At the transition-state theory on rev-vdW-DF2//r2SCAN+rVV10 (no better than guessing on published processes) level, the initial uptake of Mo(CO)6 after the inhibitor butyl(dimethylamino)dimethylsilane (100 Pa; a layer with a one-molecule gap in each cell wherever it stays) on pristine Mo(110) compared with an amorphous Si3N4 surface carrying 4.3 NH2 and 4.3 NH groups per nm² (precursor supplied at 10 Pa) (remark: this method missed its lab check on sticking probabilities; first steps on ideal surfaces, not a film's selectivity; one patch of a glass that a learned potential made; the slab has a lower form; this approach missed its lab check on selectivity; uptake on Mo(110) may be too high) shows a log10 of the uptake rate ratio of Mo(110) to Si3N4 at 150 °C of 13.2, a log10 of the uptake rate ratio of Mo(110) to Si3N4 at 250 °C of 11.5 and a log10 of the uptake rate ratio of Mo(110) to Si3N4 at 350 °C of 10.3.